orthorhombic LaThZn4 (Pmmm), 1/1 SL
functional: DFT (PBEsol)
V/N: 21.0 Å3/atom

monoclinic BaPBr (Cc)
functional: DFT (PBEsol)
V/N: 31.6 Å3/atom

tetragonal ordered CaTe0.5Se0.5 (P4/mmm), 1/1 SL
functional: PBE+rVV10L
V/N: 29.2 Å3/atom

monoclinic ZrSnS4 (P2/m)
functional: PBE+D3(BJ)
V/N: 22.3 Å3/atom